DFT results

compound	space group	system	theory	remark	result
ordered Sc$_{0.125}$Al$_{0.875}$N	No. 8	aluminum-site chromium, atomically ordered alloy, substitution at the 2a Wyckoff site, 4 neighbouring N atoms, average site–N distance 1.91 Å, atoms exchanged with the pure elements	r2SCAN with HSE06 band edges	not checked against measurements	E$_{form}$ (E$_F$ at midgap) 2.84 eV; lowest-formation-energy charge state at midgap 1 e
α-silicon nitride	No. 159	chromium in an interstitial position, at the chemical-potential limit giving the lowest formation energy, Δμ(Cr) = 0 eV (elemental reference)	r2SCAN with HSE06 band edges	a lower state may be missing; not checked against measurements	E$_{form}$ (E$_F$ at midgap) 2.73 eV
CuAu-ordered GaAlAs2	P-4m2	N on As's site, an ordered alloy, with the pure elements as reservoirs	r2SCAN with HSE06 band edges	not checked against measurements	E$_{form}$ (E$_F$ at midgap) 0.70 eV; lowest-formation-energy charge state at midgap 0.00 e
zinc-blende InAs	F-43m	interstitial Mn, with the pure elements as reservoirs	rev-vdW-DF2 with HSE06 band edges	a lower state may be missing; not checked against measurements	E$_{form}$ (E$_F$ at midgap) 0.69 eV; lowest-formation-energy charge state at midgap 2 e
aluminum nitride	-	aluminum-site phosphorus, using elemental reference phases for the atomic chemical potentials	rev-vdW-DF2 with HSE06 band edges	not checked against measurements	E$_{form}$ (E$_F$ at midgap) 3.47 eV; lowest-formation-energy charge state at midgap 2 e
α-gallium oxide	No. 167	gallium-site indium, using elemental reference phases for the atomic chemical potentials	rev-vdW-DF2 with HSE06 band edges	not checked against measurements	E$_{form}$ (E$_F$ at midgap) 1.41 eV; lowest-formation-energy charge state at midgap 0.00 e
zinc selenide	-	selenium-site carbon, using elemental reference phases for the atomic chemical potentials	r2SCAN with HSE06 band edges	not checked against measurements	E$_{form}$ (E$_F$ at midgap) 5.51 eV; lowest-formation-energy charge state at midgap -1 e
HfZrO4	P21	Si on Zr's site, an ordered alloy, with the pure elements as reservoirs	HSE06	a hybrid suits this metal reservoir poorly; not checked against measurements	E$_{form}$ (E$_F$ at midgap) 4.57 eV; lowest-formation-energy charge state at midgap 0.00 e; formation energy in the 0 charge state with the Fermi level at the valence band maximum 4.57 eV; formation energy in the -1 charge state with the Fermi level at the valence band maximum 9.51 eV; formation energy in the -2 charge state with the Fermi level at the valence band maximum 14.47 eV
ordered In$_{0.75}$Al$_{0.25}$As	No. 215	aluminum-site gallium, ordered alloy, chemical potentials referenced to the elemental phases	r2SCAN+rVV10 with HSE06 band edges	not checked against measurements	E$_{form}$ (E$_F$ at midgap) 0.39 eV; lowest-formation-energy charge state at midgap 0.00 e
t-zirconia	-	zirconium-site chromium, under the most favourable growth conditions for the dopant, Δμ_Cr = -4.49 eV and Δμ_Zr = -8.96 eV relative to the elemental phases	r2SCAN with HSE06 band edges	not checked against measurements	E$_{form}$ (E$_F$ at midgap) 1.12 eV
zinc-blende Ge$_{0.5}$Si$_{0.5}$	-	germanium-site indium, using elemental reference phases for the atomic chemical potentials	r2SCAN with HSE06 band edges	not checked against measurements	E$_{form}$ (E$_F$ at midgap) 1.08 eV; lowest-formation-energy charge state at midgap -1 e
indium gallium zinc oxide	No. 160	zinc-site rhodium, using elemental reference phases for the atomic chemical potentials	HSE06	a hybrid suits this metal reservoir poorly; not checked against measurements	E$_{form}$ (E$_F$ at midgap) 2.22 eV; lowest-formation-energy charge state at midgap 1 e; formation energy in the +3 charge state with the Fermi level at the valence band maximum -1.15 eV; formation energy in the +2 charge state with the Fermi level at the valence band maximum -0.48 eV; formation energy in the +1 charge state with the Fermi level at the valence band maximum 0.70 eV; formation energy in the 0 charge state with the Fermi level at the valence band maximum 3.56 eV
2H-molybdenum disulfide	No. 194	arsenic in an interstitial position, using elemental reference phases for the atomic chemical potentials	HSE06	a lower state may be missing; not checked against measurements	E$_{form}$ (E$_F$ at midgap) 4.38 eV; lowest-formation-energy charge state at midgap -1 e; formation energy in the +3 charge state with the Fermi level at the valence band maximum 3.61 eV; formation energy in the +2 charge state with the Fermi level at the valence band maximum 3.63 eV; formation energy in the +1 charge state with the Fermi level at the valence band maximum 4.06 eV; formation energy in the -1 charge state with the Fermi level at the valence band maximum 5.11 eV
bixbyite indium oxide	-	carbon in an interstitial position, using elemental reference phases for the atomic chemical potentials	rev-vdW-DF2 with HSE06 band edges	a lower state may be missing; an unsure finite-size correction; not checked against measurements	E$_{form}$ (E$_F$ at midgap) -0.43 eV; lowest-formation-energy charge state at midgap 4 e
bixbyite yttrium oxide	-	yttrium-site manganese, Wyckoff 8a site with 6 O neighbours, mean distance 2.28 Å, chemical potentials set to the elemental phases	rev-vdW-DF2 with HSE06 band edges	not checked against measurements	E$_{form}$ (E$_F$ at midgap) 5.79 eV; lowest-formation-energy charge state at midgap 0.00 e
MgAl2O4 spinel	Fd-3m	Mo on Mg's site, with the pure elements as reservoirs	r2SCAN with HSE06 band edges	not checked against measurements	E$_{form}$ (E$_F$ at midgap) 5.37 eV; lowest-formation-energy charge state at midgap 2 e
cubic BAs	F-43m	interstitial Zn, with the pure elements as reservoirs	r2SCAN with HSE06 band edges	a lower state may be missing; not checked against measurements	E$_{form}$ (E$_F$ at midgap) 5.64 eV; lowest-formation-energy charge state at midgap 2 e
rhombohedral lanthanum aluminate	-	titanium in an interstitial position, using elemental reference phases for the atomic chemical potentials	r2SCAN with HSE06 band edges	a lower state may be missing; the guest may have taken a host atom's site; not checked against measurements	E$_{form}$ (E$_F$ at midgap) 3.72 eV; lowest-formation-energy charge state at midgap 4 e
GeSi3	P-4m2	Fe on Si's site, an ordered alloy, on the 2g site with 2 Si + 2 Ge neighbours at a mean 2.38 Å, with the pure elements as reservoirs	rev-vdW-DF2 with HSE06 band edges	not checked against measurements	E$_{form}$ (E$_F$ at midgap) 2.50 eV; lowest-formation-energy charge state at midgap 0.00 e
indium phosphide	-	indium-site potassium, using elemental reference phases for the atomic chemical potentials	HSE06	not converged with the cell's size; not checked against measurements	E$_{form}$ (E$_F$ at midgap) 3.33 eV; lowest-formation-energy charge state at midgap -1 e; formation energy in the 0 charge state with the Fermi level at the valence band maximum 3.33 eV; formation energy in the -1 charge state with the Fermi level at the valence band maximum 4.03 eV; formation energy in the -2 charge state with the Fermi level at the valence band maximum 4.96 eV
rhombohedral Sb2Te3	R-3m	interstitial Zn, with the pure elements as reservoirs	HSE06	an unsure finite-size correction; a lower state may be missing; not checked against measurements	E$_{form}$ (E$_F$ at midgap) 0.37 eV; lowest-formation-energy charge state at midgap 2 e; formation energy in the +2 charge state with the Fermi level at the valence band maximum -0.06 eV
4H-silicon carbide	-	silicon-site manganese, Wyckoff 2a site with 4 C neighbours, mean distance 1.88 Å, chemical potentials set to the elemental phases	rev-vdW-DF2 with HSE06 band edges	not checked against measurements	E$_{form}$ (E$_F$ at midgap) 3.03 eV; lowest-formation-energy charge state at midgap 1 e
zinc-blende CdS	F-43m	C on Cd's site, with the pure elements as reservoirs	HSE06	not checked against measurements	E$_{form}$ (E$_F$ at midgap) 5.61 eV; lowest-formation-energy charge state at midgap 2 e; formation energy in the +2 charge state with the Fermi level at the valence band maximum 3.51 eV; formation energy in the +1 charge state with the Fermi level at the valence band maximum 4.64 eV; formation energy in the 0 charge state with the Fermi level at the valence band maximum 6.34 eV
alpha-GeTe	R3m	Sb on Te's site, with the pure elements as reservoirs	rev-vdW-DF2 with HSE06 band edges	not checked against measurements	E$_{form}$ (E$_F$ at midgap) 0.35 eV; lowest-formation-energy charge state at midgap -1 e